Calculated properties

r²SCAN gives a HfO$_2$(110) slab (space group Pbcn) a surface energy σ of 1.56 J m⁻².